First-principles data

At the r2SCAN+rVV10 level, an O atom (bonded to Si and Ge of the surface) of reacted O3 (split into 2 × O (on Si) and O (on Ge and Si)) on Cl:Si$_{0.5}$Ge$_{0.5}$(100)-(2×1) with both atoms of every dimer singly Cl-terminated (areal coverage of 0.82 per square nanometer) (remark: one random arrangement of the alloy; other products may be lower) shows a length of the O-Si bond to the substrate of 1.61 Å, a length of the O-Ge bond to the substrate of 1.79 Å and a vertical position with respect to the top non-H surface atom prior to adsorption of -2.1 Å. At the r2SCAN+rVV10 level, a surface O atom (bonded to Si, and to V of the adsorbate; 0.4 Å below the adsorbate-free surface's top heavy atom) beside the adsorbed product of the step O-VCl3* + H2O + H2O → O-VCl2(OH)* + HCl + H2O (earlier: VCl4 binds at O-H and loses Cl as HCl) on SiO$_2$(101) (α-cristobalite, single SiOH: 4.9 nm⁻²) (areal coverage of 0.61 per square nanometer) (remark: the product may have lower forms) shows an O–Si bond length of 1.65 Å and an O(surface)-V(adsorbate) bond distance of 1.73 Å.